Calculated properties

Within DD-RSH-CAM, interstitial Cr in MgZnSe2 (space group P-4m2) (an ordered alloy) is found to have a nearest-neighbour Cr–Se distance, charge state +2 of 2.65 Å and a nearest-neighbour Cr–Se distance, charge state +1 of 2.55 Å.